DFT results

1. KCuF6 [R-3]: hybrid DFT (HSE06) polycrystalline shear modulus in the Voigt-Reuss-Hill approximation 5.42 GPa, VRH Young's modulus 14.28 GPa, elastic constant C11 18.71 GPa, elastic constant C12 7.48 GPa, elastic constant C13 8.11 GPa, elastic constant C33 37.85 GPa
2. trigonal CuPbF6 (copper lead fluoride) [No. 143]: SevenNet-0 (machine-learned potential) (remark: doubtful: it relaxed to a cell whose proportions differ from the given one's by over 8%) polycrystalline shear modulus in the Voigt-Reuss-Hill approximation 16.20 GPa, VRH Young's modulus 37.28 GPa, maximum zone-centre vibrational frequency of the computational cell 451.2 cm-1, energy relative to the ordered R-3 structure 20.79 meV atom⁻¹, Voigt-Reuss-Hill Poisson ratio ν_VRH 0.151, speed of sound (longitudinal, polycrystalline) 2.816 km s⁻¹
3. monoclinic Zn2Al2N2SO [No. 6]: SevenNet-l3i5 (machine-learned potential) polycrystalline shear modulus in the Voigt-Reuss-Hill approximation 43.58 GPa, VRH Young's modulus 115.8 GPa, Voigt-Reuss-Hill Poisson ratio ν_VRH 0.329, speed of sound (longitudinal, polycrystalline) 6.471 km s⁻¹, polycrystalline shear wave velocity 3.269 km s⁻¹, Debye temperature derived from elastic moduli 460.8 K
4. In4GaSb4As [I-4m2]: DFT (r2SCAN) polycrystalline shear modulus in the Voigt-Reuss-Hill approximation 24.90 GPa, VRH Young's modulus 63.77 GPa, elastic constant C11 85.33 GPa, elastic constant C12 21.07 GPa, elastic constant C13 37.79 GPa, elastic constant C33 72.40 GPa
5. BeHgGeSe4 [I-4]: PET-OMAD-S (machine-learned potential) polycrystalline shear modulus in the Voigt-Reuss-Hill approximation 23.83 GPa, VRH Young's modulus 60.22 GPa, elastic constant C11 61.19 GPa, elastic constant C12 29.03 GPa, elastic constant C13 34.53 GPa, elastic constant C33 64.95 GPa
6. half-Heusler ZrPdPb [F-43m]: EAM (force field) polycrystalline shear modulus in the Voigt-Reuss-Hill approximation 9.51 GPa, VRH Young's modulus 27.51 GPa, elastic constant C11 111.7 GPa, elastic constant C12 71.49 GPa, elastic constant C44 5.46 GPa, Voigt-Reuss-Hill Poisson ratio ν_VRH 0.446
7. MgSi2O5 [Cmcm]: MACE-MPA-0 (machine-learned potential) polycrystalline shear modulus in the Voigt-Reuss-Hill approximation 81.79 GPa, VRH Young's modulus 208.8 GPa, Voigt-Reuss-Hill Poisson ratio ν_VRH 0.276, speed of sound (longitudinal, polycrystalline) 8.831 km s⁻¹, polycrystalline shear wave velocity 4.910 km s⁻¹, Debye temperature derived from elastic moduli 760.3 K
8. tetragonal Rb3OsS4 (rubidium osmium sulfide) [No. 139]: MACE-MPA-0 (machine-learned potential) (remark: doubtful: it relaxed to a cell whose proportions differ from the given one's by over 8%) polycrystalline shear modulus in the Voigt-Reuss-Hill approximation 8.18 GPa, VRH Young's modulus 21.19 GPa, elastic constant C11 46.80 GPa, elastic constant C12 26.47 GPa, elastic constant C13 11.74 GPa, elastic constant C33 11.75 GPa
9. tetragonal LaPtAs (lanthanum platinum arsenide) [No. 109]: MACE-MPA-0 (machine-learned potential) polycrystalline shear modulus in the Voigt-Reuss-Hill approximation 27.55 GPa, VRH Young's modulus 75.51 GPa, elastic constant C11 137.2 GPa, elastic constant C12 67.12 GPa, elastic constant C13 75.16 GPa, elastic constant C33 172.5 GPa
10. tetragonal TaS (tantalum sulfide) [No. 109]: MACE-MPA-0 (machine-learned potential) polycrystalline shear modulus in the Voigt-Reuss-Hill approximation 117.0 GPa, VRH Young's modulus 305.8 GPa, elastic constant C11 480.1 GPa, elastic constant C12 199.2 GPa, elastic constant C13 189.2 GPa, elastic constant C33 317.8 GPa
11. orthorhombic Cs4Cu2PSb [No. 38]: PET-OMat-S (machine-learned potential) polycrystalline shear modulus in the Voigt-Reuss-Hill approximation 5.35 GPa, VRH Young's modulus 14.33 GPa, Voigt-Reuss-Hill Poisson ratio ν_VRH 0.338, speed of sound (longitudinal, polycrystalline) 2.211 km s⁻¹, polycrystalline shear wave velocity 1.093 km s⁻¹, Debye temperature derived from elastic moduli 109.0 K
12. Al5Sc3 [Cmmm]: PET-OMAD-S (machine-learned potential) polycrystalline shear modulus in the Voigt-Reuss-Hill approximation 51.69 GPa, VRH Young's modulus 122.8 GPa, Voigt-Reuss-Hill Poisson ratio ν_VRH 0.188, speed of sound (longitudinal, polycrystalline) 6.577 km s⁻¹, polycrystalline shear wave velocity 4.077 km s⁻¹, Debye temperature derived from elastic moduli 510.6 K
13. KWOsO6 [P312]: PET-OMat-S (machine-learned potential) polycrystalline shear modulus in the Voigt-Reuss-Hill approximation 23.45 GPa, VRH Young's modulus 60.02 GPa, elastic constant C11 155.2 GPa, elastic constant C12 78.35 GPa, elastic constant C13 17.68 GPa, elastic constant C33 28.88 GPa
14. hexagonal LaCo3CuC (lanthanum cobalt copper carbide) [No. 191]: MACE-MPA-0 (machine-learned potential) polycrystalline shear modulus in the Voigt-Reuss-Hill approximation 55.49 GPa, VRH Young's modulus 146.9 GPa, elastic constant C11 232.7 GPa, elastic constant C12 121.9 GPa, elastic constant C13 78.25 GPa, elastic constant C33 233.9 GPa
15. PbBi2HfO6 [R3], on the lattice of CaBi2HfO6: MACE-MPA-0 (machine-learned potential) polycrystalline shear modulus in the Voigt-Reuss-Hill approximation 19.00 GPa, VRH Young's modulus 53.43 GPa, elastic constant C11 179.9 GPa, elastic constant C12 157.2 GPa, elastic constant C13 77.34 GPa, elastic constant C33 72.32 GPa
16. Zn8SeTe7 [Pmm2]: PET-OMat-S+D3(BJ) (machine-learned potential) polycrystalline shear modulus in the Voigt-Reuss-Hill approximation 20.51 GPa, VRH Young's modulus 54.14 GPa, Voigt-Reuss-Hill Poisson ratio ν_VRH 0.320, speed of sound (longitudinal, polycrystalline) 3.702 km s⁻¹, polycrystalline shear wave velocity 1.906 km s⁻¹, Debye temperature derived from elastic moduli 210.6 K
17. rhombohedral Pt-Sn compound Pt2Sn5 [No. 166]: PET-OMAD-S (machine-learned potential) polycrystalline shear modulus in the Voigt-Reuss-Hill approximation 14.97 GPa, VRH Young's modulus 42.33 GPa, elastic constant C11 102.7 GPa, elastic constant C12 68.59 GPa, elastic constant C13 72.10 GPa, elastic constant C33 106.7 GPa
18. tetragonal V-Ni compound V7Ni [No. 139]: MEAM (force field) polycrystalline shear modulus in the Voigt-Reuss-Hill approximation 65.28 GPa, VRH Young's modulus 174.0 GPa, elastic constant C11 268.7 GPa, elastic constant C12 112.6 GPa, elastic constant C13 136.3 GPa, elastic constant C33 249.4 GPa
19. orthorhombic Fe2PtNiSi4 (iron platinum nickel silicide) [No. 38]: PET-OMat-S (machine-learned potential) polycrystalline shear modulus in the Voigt-Reuss-Hill approximation 69.60 GPa, VRH Young's modulus 184.8 GPa, Voigt-Reuss-Hill Poisson ratio ν_VRH 0.327, speed of sound (longitudinal, polycrystalline) 5.815 km s⁻¹, polycrystalline shear wave velocity 2.947 km s⁻¹, Debye temperature derived from elastic moduli 425.2 K
20. orthorhombic Mg2NiO3 (magnesium nickel oxide) [No. 71]: SevenNet-0 (machine-learned potential) polycrystalline shear modulus in the Voigt-Reuss-Hill approximation 75.44 GPa, VRH Young's modulus 194.9 GPa, Voigt-Reuss-Hill Poisson ratio ν_VRH 0.291, speed of sound (longitudinal, polycrystalline) 7.537 km s⁻¹, polycrystalline shear wave velocity 4.088 km s⁻¹, Debye temperature derived from elastic moduli 640.8 K
21. tetragonal LaKF4 (lanthanum potassium fluoride) [No. 123]: DFT-PBEsol polycrystalline shear modulus in the Voigt-Reuss-Hill approximation 28.81 GPa, VRH Young's modulus 74.12 GPa, elastic constant C11 126.8 GPa, elastic constant C12 43.54 GPa, elastic constant C13 30.33 GPa
22. tetragonal Ir-Rh-Cd compound IrRh6Cd [No. 123]: hybrid DFT (HSE06) polycrystalline shear modulus in the Voigt-Reuss-Hill approximation 138.6 GPa, VRH Young's modulus 351.6 GPa, elastic constant C11 414.2 GPa, elastic constant C12 179.7 GPa, elastic constant C13 179.9 GPa, elastic constant C33 377.4 GPa
23. HfZrCoSi2 [I-4m2]: MACE-MPA-0 (machine-learned potential) polycrystalline shear modulus in the Voigt-Reuss-Hill approximation 64.49 GPa, VRH Young's modulus 170.5 GPa, elastic constant C11 209.5 GPa, elastic constant C12 137.4 GPa, elastic constant C13 115.6 GPa, elastic constant C33 286.4 GPa
24. CuAu-ordered InGaSb2: DFT (LDA) polycrystalline shear modulus in the Voigt-Reuss-Hill approximation 26.78 GPa, VRH Young's modulus 68.25 GPa, elastic constant C11 89.55 GPa, elastic constant C12 23.01 GPa, elastic constant C13 38.09 GPa, elastic constant C33 76.40 GPa
25. rhombohedral Mg-Ti-Au-Ga compound Mg2TiAu2Ga2 [No. 166]: PET-MAD-S 1.6 (machine-learned potential) polycrystalline shear modulus in the Voigt-Reuss-Hill approximation 45.27 GPa, VRH Young's modulus 117.9 GPa, elastic constant C11 185.9 GPa, elastic constant C12 101.6 GPa, elastic constant C13 57.15 GPa, elastic constant C33 125.4 GPa
26. tetragonal Cd2Zn3Te5 (cadmium zinc telluride) [No. 119]: PET-OMat-S (machine-learned potential) polycrystalline shear modulus in the Voigt-Reuss-Hill approximation 18.12 GPa, VRH Young's modulus 47.10 GPa, elastic constant C11 67.19 GPa, elastic constant C12 18.03 GPa, elastic constant C13 31.84 GPa, elastic constant C33 55.20 GPa
27. rhombohedral In2Ga2Al3As7 (indium gallium aluminum arsenide) [No. 160]: PET-MAD-S 1.6 (machine-learned potential) polycrystalline shear modulus in the Voigt-Reuss-Hill approximation 34.97 GPa, VRH Young's modulus 88.42 GPa, elastic constant C11 114.0 GPa, elastic constant C12 39.04 GPa, elastic constant C13 31.78 GPa, elastic constant C33 129.3 GPa
28. cubic Ba2ZnWO6 (barium zinc tungsten oxide) [No. 225]: DFT-PBEsol polycrystalline shear modulus in the Voigt-Reuss-Hill approximation 62.58 GPa, VRH Young's modulus 163.9 GPa, elastic constant C11 197.6 GPa, elastic constant C12 116.1 GPa, elastic constant C44 83.45 GPa
29. rutile NbO2: PET-OMat-S (machine-learned potential) polycrystalline shear modulus in the Voigt-Reuss-Hill approximation 94.19 GPa, VRH Young's modulus 248.8 GPa, relative energy vs. the I41/a polymorph 23.34 meV atom⁻¹, Voigt-Reuss-Hill Poisson ratio ν_VRH 0.321, speed of sound (longitudinal, polycrystalline) 7.962 km s⁻¹, polycrystalline shear wave velocity 4.091 km s⁻¹; vs observed: NbO2 (tetragonal, I41/a): shear modulus 97.7 GPa (298 K, Hill average from single-crystal constants, ultrasonic pulse), Poisson's ratio 0.319 (296 K, Hill average from single-crystal constants, ultrasonic pulse), longitudinal speed of sound 7.877 km/s (298 K, Hill average from single-crystal constants, ultrasonic pulse), transverse speed of sound 4.069 km/s (298 K, Hill average from single-crystal constants, ultrasonic pulse)
30. monoclinic Hg2Tl4SeTe [No. 10]: DFT-PBEsol polycrystalline shear modulus in the Voigt-Reuss-Hill approximation 8.15 GPa, VRH Young's modulus 21.83 GPa, Voigt-Reuss-Hill Poisson ratio ν_VRH 0.340, speed of sound (longitudinal, polycrystalline) 1.857 km s⁻¹, polycrystalline shear wave velocity 0.915 km s⁻¹, Debye temperature derived from elastic moduli 98.01 K
31. orthorhombic MoNi3Ge2Si2 [No. 38]: SevenNet-0 (machine-learned potential) polycrystalline shear modulus in the Voigt-Reuss-Hill approximation 32.66 GPa, VRH Young's modulus 92.38 GPa, Voigt-Reuss-Hill Poisson ratio ν_VRH 0.414, speed of sound (longitudinal, polycrystalline) 5.467 km s⁻¹, polycrystalline shear wave velocity 2.093 km s⁻¹, Debye temperature derived from elastic moduli 299.2 K
32. trigonal SrRuFeO6 (strontium ruthenium iron oxide) [No. 163]: MACE-MPA-0 (machine-learned potential) polycrystalline shear modulus in the Voigt-Reuss-Hill approximation 29.09 GPa, VRH Young's modulus 77.09 GPa, maximum zone-centre vibrational frequency of the computational cell 640.7 cm-1, energy relative to the ordered P312 structure -4.024 meV atom⁻¹, Voigt-Reuss-Hill Poisson ratio ν_VRH 0.325, speed of sound (longitudinal, polycrystalline) 5.039 km s⁻¹